r2SCAN meta-GGA run on interstitial H near the interface of HfSiO4 on Si(001), 0.2 Å into the amorphous HfSiO4 from interface 2, the lower (001) face of Si against HfSiO4, bonded to 2 Si at charge +1, bonded to 1 Si at charge -1 (remark: one site in one model; the same calculation in HSE06 missed its lab check) finished: +1/0 trap level above the silicon valence band edge = 0.19 eV, 0/-1 trap level above the silicon valence band edge = 0.48 eV
r2SCAN on r2SCAN+rVV10 geometries run on clean anatase-TiO2(101) slab, Cl atom (bonded to 3 F, and to O of the surface) of intact adsorbed ClF3, surface coverage 0.86 nm⁻² (remark: at best metastable, as a reacted form is lower) finished: Q_Bader of Cl (ground state) = 1.17 e
r2SCAN molecular dynamics run on InGaZnO4, recoiling O atom, layered, Ga/Zn-ordered structure, axes b < a < c, bonded to 3 In and 1 Zn, 182-atom cell at 0 K, kicked along [0.54 -0.85 1], 38° from pointing at a bonded neighbour, on a line that passes 0.7 Å from the O atom 4.7 Å ahead, one trajectory after a recoil of 18.8 eV (remark: may be off, as a trajectory didn't conserve energy well) finished: PKA displacement at t = 28.63 fs = 2.78 Å, PKA displacement at t = 41.47 fs = 3.38 Å, PKA displacement at t = 63.05 fs = 3.45 Å, PKA displacement at t = 94.76 fs = 3.50 Å, PKA displacement at t = 138.74 fs = 3.29 Å, PKA displacement at t = 209.11 fs = 3.63 Å
LAK with a full core hole on r2SCAN geometries run on amorphous indium gallium zinc oxide with an atomic ratio of In:Ga:Zn = 2:3:1, O atom (neighbours Ga at 1.88 Å (which has 5 O), Zn at 1.97 Å (4 O), Zn at 2.01 Å (4 O), Ga at 2.06 Å (5 O)), defect-free, melt-quenched sample 5, broadened by 1 eV, energy scale aligned to the experimental peak of ZnO (remark: such values missed their lab check; a learned potential made the glass) finished: leading-edge position of the O K-edge XAS at σ_abs = 0.25 Mb = 532.70 eV, center of gravity of the O K-edge absorption from 528 to 548 eV = 539.07 eV, position of the 1st of 4 absorption peaks at the O K edge = 534.6 eV, O K-edge absorption peak energy (2nd of 4 peaks) = 536.9 eV, position of the 3rd of 4 oxygen K-edge X-ray absorption peaks = 540.9 eV, energy position of peak 4 of 4 in the O K-edge X-ray absorption near-edge structure = 546.1 eV
PBEsol on HSE06+D3(BJ) geometries run on amorphous Al2O3 on monolayer MoS2, S vacancy (charge -1; spin moment 1 μB; 1.6 Å into the monolayer MoS2 from the interface; nearest its centre are Mo at 2.3 Å, Mo at 2.5 Å and Mo at 2.5 Å) in a stack (remark: atoms' shifts narrowly missed their lab check; one small model of the interface) finished: initial-state contribution to the defect-induced Mo 3d binding-energy shift of an atom 3.9 Å from the defect's center = -0.37 eV, initial-state contribution to the defect-induced Mo 3d binding-energy shift of an atom 4.0 Å from the defect's center = -0.36 eV, initial-state contribution to the defect-induced Mo 3d binding-energy shift of an atom 4.1 Å from the defect's center = -0.38 eV, initial-state contribution to the defect-induced S 2p binding-energy shift of an atom 4.3 Å from the defect's center = -0.37 eV, initial-state contribution to the defect-induced S 2p binding-energy shift of an atom 4.4 Å from the defect's center = -0.38 eV, defect-induced S 2p XPS binding energy shift in the initial-state approximation, averaged over 2 atoms located 4.5 Å from the center of the defect = -0.38 eV
PBEsol on rescaled RPBE geometries run on Co (P63/mmc), F_{i} defect, FM, p(HF) = p(H2) = 1 bar, compound formation neglected (remark: not checked against measurements) finished: log₁₀ ceq (dissolved F atoms per host atom, T = 100 °C) = -66.7, log₁₀ ceq (dissolved F atoms per host atom, T = 400 °C) = -39.0, log₁₀ ceq (dissolved F atoms per host atom, T = 800 °C) = -26.1
HSE06 hybrid DFT run on interstitial oxygen near the interfaces of a Hf0.5Zr0.5O2/SiO2 bilayer dielectric on Si(001), 0.7 Å into the amorphous SiO2 from interface 2, the first interface of SiO2 with Hf0.5Zr0.5O2, bonded to 1 Hf + 2 Zr at charge 0, bonded to 1 Hf + 2 Si at charge -2 (remark: one site in one model; one charge is only metastable; its depth differs with its charge; this method missed its lab check) finished: -1/-2 trap level above the silicon valence band edge = -2.81 eV, trap level depth Ec − Et for the -1/-2 transition, relative to Ec of silicon = 3.94 eV, (-1/-2) charge transition level above the a-SiO2 VBM = 0.66 eV, Ec − E(-1/-2), amorphous SiO2 = 6.81 eV, (-1/-2) charge transition level above the a-Hf0.5Zr0.5O2 VBM = 0.31 eV, Ec − E(-1/-2), amorphous Hf0.5Zr0.5O2 = 5.00 eV
HISS run on a C dangling bond (backed by three Si) with added Cl near the interface of Al2O3 on 4H-SiC(0001), 1.0 Å into the 4H-SiC from interface 2, the C face, (000-1), of 4H-SiC against Al2O3 (remark: one site in one model; the site was built around H, so may be tight; a lower structure may be missing; includes a wider rearrangement of the stack; involves a charge that breaks a bond of the interface's own; not checked against measurements) finished: defect passivation energy (products minus reactants) for a molecular Cl2 reservoir, with EF midway between the VBM and CBM of 4H-SiC = -2.20 eV, passivation reaction energy (negative if exothermic) from HCl, releasing 1/2 H2, Fermi level at mid-gap of 4H-SiC = -1.18 eV
r2SCAN+rVV10 run on a single W adatom on Ta(110) with Mo in a quarter of its top layer (remark: this method missed its lab check on metal adatoms; the program warned about an electronic state; the added element's arrangement is assumed) finished: adatom adsorption energy E_ads (gas-phase atom as zero, negative if bound) = -6.675 eV
LAK on r2SCAN geometries run on amorphous oxide of In and Zn in the atomic ratio 1:5, O atom (bonded to 2 In and 1 Zn; 2.64 Å from the defect) at interstitial H (charge -1; as H on metal; nearest metals Zn at 1.7 Å, Zn at 1.7 Å, Zn at 2.6 Å, In at 2.6 Å and In at 3.3 Å) (remark: such values missed their lab check; a learned potential made the glass; usually not the lowest form at this charge; the sign means little, as η is near 1) finished: C_Q (e²qQ/h) of ¹⁷O = -4.49 MHz
HSE06 hybrid DFT run on interstitial O near the interface of SiO2 on 4H-SiC(1-100), 1.8 Å into the 4H-SiC from interface 2, bonded to 1 C + 1 Si at charge +2, bonded to 3 Si at charge -2 (remark: one site in one model) finished: spin-only total magnetic moment of the supercell, charge state +1 = 1 μB, nearest-neighbor distance of the O atom, to C, charge state +1 = 1.419 Å, partial charge of the oxygen atom from intrinsic atomic orbitals, charge state +1 = -0.65 e, Hirshfeld spin on the main spin-bearing atom, C, q = +1 = 0.60 μB
r2SCAN+rVV10 run on (101) surface of α-cristobalite SiO2 with 4.9 Q³ silanols/nm², band of the O-H stretch of weakly hydrogen-bonded OH bonded to Si (the higher in wavenumber of 2 such; 2 modes per cell) at the reacting site before the step O-H* + Mo(NMe2)4 → O-Mo(NMe2)3* + HNMe2, cell area 1.6 nm² (remark: not checked against measurements) finished: IIR per cell (E ⊥ surface) = 7.8 km/mol
HSE06 hybrid DFT run on SiO2 on Si(110), O atom (bonded to 2 Si at 1.61 to 1.64 Å with an angle of 149°; 2.4 Å from the defect's centre; 0.4 Å into the amorphous SiO2 from the interface) at interstitial H (charge +1; 0.6 Å into the Si from the interface) in a stack (remark: one small model of the interface) finished: ground-state IAO charge of O = -0.90 e
r2SCAN molecular dynamics run on Cl-modified W(110) (1.2 Cl nm⁻² added to the bare surface), recoil ejection of WCl from the surface, WCl incl. shared ligands, outward surface-normal recoil of 11.95 eV (one trajectory), 10 W-W and 2 Cl-W surface bonds, W 1.91 Å below the top atom, 0.85 nm² cell, 0 K finished: ΔPE at 175.95 fs = 9.86 eV, ΔPE at 242.75 fs = 10.14 eV, ΔPE at 349.92 fs = 10.31 eV
HISS run on 2H-AlN, Co_{Al} defect, μ_tot(q = -1) = 3 μB, μ_tot(q = -2) = 2 μB finished: ΔQ (-1/-2) = 0.95 amu^½ Å, maximum atomic displacement between charge states -1 and -2 = 0.13 Å
HSE06-D3(BJ)//r2SCAN+rVV10 with a CCSD(T) cluster correction run on otherwise H-terminated Si(001)-(2×1) with rebonded SB steps, reaction Br* + H* → HBr(g) (recombinative desorption) at the two atoms of the upper terrace's last dimer (Si-Br and Si-H), 4.73 nm² surface cell (remark: not checked against measurements; a structure isn't fully relaxed) finished: reaction energy including product desorption = 2.92 eV
r2SCAN meta-GGA run on CdTe (F-43m), under (110)[1-10] shear, all other stress components relaxed finished: shear modulus G at small strain = 8.5 GPa
LAK on r2SCAN geometries run on amorphous oxide of In and Ga in the atomic ratio 1:1, O atom (bonded to 1 In and 2 Ga at 1.83 to 2.14 Å), quenched, defect-free, sample ID 5 (remark: such values missed their lab check; a learned potential made the glass) finished: C_Q (e²qQ/h) of ¹⁷O = 5.07 MHz
HSE06 on r2SCAN geometries run on amorphous oxide of In and Ga in the atomic ratio 2:1, O atom (bonded to 3 In and 1 Ga; 3.02 Å from the defect) at an O vacancy holding one H (charge -1; as H on metal; the missing O was bonded to 2 In and 1 Ga; nearest metals Ga at 1.6 Å, In at 1.9 Å, In at 2.4 Å, In at 3.1 Å and Ga at 3.1 Å) (remark: such values missed their lab check; a learned potential made the glass; metals trap two of the electrons, and in HSE06 such forms are almost never as stable as charge +1) finished: C_Q (e²qQ/h) of ¹⁷O = -3.16 MHz
DD-r2SCAN run on cubic Sc2O3, V_{Sc} defect, Sc sublattice position coordinated by 6 O atoms, mean separation 2.12 Å, total spin magnetization 1 μB (charge state +2), 0 μB (charge state +1) (remark: the same atoms are lower as another defect; the spin is unsure; may be a broken-symmetry spin state) finished: ΔQ (+2/+1) = 2.08 amu^½ Å, maximum atomic displacement between charge states +2 and +1 = 0.18 Å
r2SCAN+rVV10 run on zinc blende Al0.67Sc0.33N with Hf on 8.33% of the cation sites and C on 8.33% of the anion sites, stress-free, one quasi-random Al28Sc16Hf4C4N44 cell finished: effective coordination number (ECN) of Al = 4.0, mean bond distance of Al to its bonded neighbours = 1.927 Å, effective coordination number (ECN) of Sc = 4.0, mean bond distance of Sc to its bonded neighbours = 2.085 Å, effective coordination number (ECN) of Hf = 4.0, mean bond distance of Hf to its bonded neighbours = 2.070 Å
HSE06 at r2SCAN's lattice run on sinoite (Si2N2O), F_{O}–V_{Si} pair, charge state -1, C1 symmetry finished: F-Si bond distance at the defect site = 1.577 Å
LAK on r2SCAN geometries run on amorphous oxide of In and Zn in the atomic ratio 1:1, In atom (bonded to 6 O; 2.51 Å from the defect) at an O vacancy with one H 4.1 Å away (charge -1; as H on metal; the missing O was bonded to 2 In and 2 Zn; the metals nearest to the vacant site are Zn at 1.6 Å, In at 1.8 Å, In at 2.5 Å, In at 3.1 Å and Zn at 3.3 Å) (remark: such values missed their lab check, which had only other elements; a learned potential made the glass; metals trap two of the electrons, and in HSE06 such forms are almost never as stable as charge +1) finished: C_Q(¹¹⁵In) = 117 MHz
CCSD(T)//ωB97X-D3(BJ) run on the gas-phase ligand exchange GaH2(CH3) + BH3 → GaH3 + BH2CH3 (remark: not checked against measurements) finished: 298 K reaction enthalpy = -16.3 kJ mol⁻¹
RPBE on rescaled r2SCAN geometries run on Pt2Al3 (P-3m1), freestanding [0001]-oriented nanowire, 0.81 nm in diameter,, 17 atoms/cell, cell formula Al10Pt7 finished: electronic density of states at the Fermi energy, N(EF) = 0.518 states/(eV atom)
harmonic transition-state theory on RPBE//rev-vdW-DF2 run on the reaction AlH3Cl* + NiCl* → AlH2Cl* + NiHCl* on Al-terminated Ni2Al3(10-11) finished: base-10 logarithm of the per-site forward rate constant in s⁻¹ at 200 °C and unit coverages = 7.7, base-10 logarithm of the per-site forward rate constant in s⁻¹ at 300 °C and unit coverages = 8.7, base-10 logarithm of the per-site forward rate constant in s⁻¹ at 400 °C and unit coverages = 9.3, lg(k_rev/s⁻¹) at 300 °C, site-normalised, unit coverages = 8.9
r2SCAN+rVV10 run on pristine platinum (111) substrate, C atom (in CH3In; bonded to 3 H and In) of reacted InMe3 (split into CH3In (on Pt) and 2 × CH3 (on Pt)), surface coverage 0.94 nm⁻² (remark: other products may be lower) finished: d_C-H = 1.09 Å, d_C-In = 2.14 Å, height along the surface normal, measured from the adsorbate-free slab's topmost heavy atom = 4.3 Å
rev-vdW-DF2//r2SCAN+rVV10 run on MgF2(110), ligand transfer F* + SiBr4 → Br* + SiFBr3, which hands Br to a top Mg atom (originally bonded to 5 F), 1.58 nm² surface cell (remark: r2SCAN+rVV10 missed its lab check on barriers; a more strongly bound state lies off this path) finished: effective barrier including desorption, defined as the largest rise from any state to a later state = 0.65 eV
transition-state theory with Eckart tunneling on PBE0-D3(BJ)//ωB97X-D3(BJ) run on gas-phase protolysis SiH3N(CH3)2 + (CH3)2NNH2 → SiH2(N(CH3)2)(NHN(CH3)2) + H2 (remark: the same calculation in ωB97M-V missed its lab check on rates) finished: log10 of the high-pressure-limit rate constant (cm³ molecule⁻¹ s⁻¹) at 100 °C = -33.5, log10 of the high-pressure-limit rate constant (cm³ molecule⁻¹ s⁻¹) at 200 °C = -30.0, log10 of the high-pressure-limit rate constant (cm³ molecule⁻¹ s⁻¹) at 300 °C = -27.6, log10 of the high-pressure-limit rate constant (cm³ molecule⁻¹ s⁻¹) at 400 °C = -25.9
ωB97M-V/SMD//B3LYP-D4 run on the aqueous cleavage of the Si-N bond of SiF3-NHSiH3 (a cluster model of silicon nitride) by acid hydrolysis with H3O⁺, no further explicit waters, etchant at 1 mol/L, associative path (remark: this method missed its lab check; the change with temperature is unreliable; with so few waters the barrier may be far off; ωB97M-V's Si-N barriers are far below those from measured etch rates) finished: Gibbs free energy barrier at 80 °C (largest rise from the reactants or any preceding minimum) = 90.3 kJ mol⁻¹, decadic logarithm of the Eyring–Polanyi rate per bond in s⁻¹ at 80 °C with etchant at 1 mol dm⁻³ = -0.5, Gibbs free energy barrier at 160 °C (largest rise from the reactants or any preceding minimum) = 93.1 kJ mol⁻¹, decadic logarithm of the Eyring–Polanyi rate per bond in s⁻¹ at 160 °C with etchant at 1 mol dm⁻³ = 1.7
PBE0-D3(BJ)/SMD//B3LYP-D4 run on aqueous cleavage of the Si-O bond of Si(OH)2-O in the ring Si(OH)2O(Si(OH)2O) (a cluster model of strained SiO2) by HF with H3O⁺, with 3 extra water molecules treated explicitly, 1 mol L⁻¹ preassembled etchant, via an associative pathway (remark: this method missed its lab check; no saddle was found, so a constrained structure stands in for it; in ωB97M-V/SMD it lies below a neighboring minimum, so is no barrier from that side) finished: Gibbs free energy change ΔG on going from the separated reactants to the second TS (Si–O scission) at 25 °C = -11.4 kJ mol⁻¹
rev-vdW-DF2 run on 4H-SiC(0001), with one OH on each top Si atom, ordered monolayer of the aminosilane C10H12F5NSi (O-H* + R-SiMe2(NMe2) → O-SiMe2R* + HNMe2, R = pentafluorophenyl) (remark: not checked against measurements; on the hexagonally stacked one of this polytype's two terraces; a small difference, which magnifies errors) finished: ΔE_rxn per additional molecule for a coverage change from 2.04 to 2.44 nm⁻² (exothermic if negative) = 2.7 eV, ΔE_rxn per additional molecule for a coverage change from 2.44 to 3.05 nm⁻² (exothermic if negative) = 1.1 eV